PBE gives ordered Sc0.25In0.5Ga0.25N (space group P3m1) ((0001)-plane biaxial strain: +2.4%, cell clamped out of plane) a direction-averaged hole mass m_h (harmonic mean) of 0.337 m_0, a strain energy of 15.21 meV/atom and a ⟨σ_∥⟩ (tension positive) of 6.764 GPa. PBEsol predicts that ordered In0.25Ga0.75BO3 (space group R32) (remark: doubtful) has a direction-averaged hole mass m_h (harmonic mean) of 3.323 m_0. PBEsol gives MgNiF4 (space group Cmmm) (remark: doubtful) a direction-averaged hole mass m_h (harmonic mean) of 7.672 m_0. r²SCAN predicts that Ca2WTeO8 (space group I-4) (-2% isotropic strain within the (100) plane) (remark: doubtful) has a direction-averaged hole mass m_h (harmonic mean) of 3.074 m_0.